{"compound": "alpha-Al2O3", "space_group": "R-3c", "system": "vacancy of O next to interstitial H, charge 0, spin 1/2, about C1 symmetry, nucleus: Al with 1 H at 1.81 Å and 5 O at 1.85 to 2.04 Å, 3.6 Å from the atom with the most spin", "method": "PBEsol on HSE06 geometries", "remark": "this charge is never the stable one; the isotropic part lacks core polarization", "isotropic ²⁷Al hyperfine coupling a [MHz]": 46.1, "axial ²⁷Al hyperfine coupling b (A∥ = a + 2b) [MHz]": 3.39}
{"compound": "copper dialuminide", "space_group": "#140", "system": "free-standing (110) slab, 0.99 nm thick,, 9 atomic layers, both faces Al-terminated and cut 1.35 Å above the next Al layer, with 4.9 H atoms/nm² adsorbed in an ordered layer on the top face", "method": "PBEsol on rescaled r2SCAN geometries", "density of states at the Fermi level (per atom of the conductor) [states/(eV atom)]": 0.377}
{"compound": "gaseous P(OMe)2", "system": "name: dimethoxophosphorus", "method": "ωB97M-V//ωB97X-D3(BJ)", "P 3p share of the extra electron's orbital in the relaxed anion [%]": 87, "O 2p share of the extra electron's orbital in the relaxed anion [%]": 6, "root-mean-square radius of the extra electron's orbital in the relaxed anion [Å]": 1.8}
{"compound": "gaseous TaH4⁻", "system": "triplet, anion of: tantalum tetrahydride", "method": "ωB97M-V//ωB97X-D3(BJ)", "remark": "the singlet is spin-contaminated, so the true gap is probably about twice this", "electronic energy of the singlet relative to the triplet [eV]": 0.31}